DFT results

With AM05, we obtain for ordered Ba$_2$Mg$_{0.5}$Cd$_{0.5}$Bi$_2$ (Cm, #8) (remark: doubtful: it includes the strain energy of another functional's geometry) a mixing enthalpy with respect to Cmc21 Ba$_2$MgBi$_2$ and Cmc21 Ba$_2$CdBi$_2$ of 0.197 meV atom⁻¹.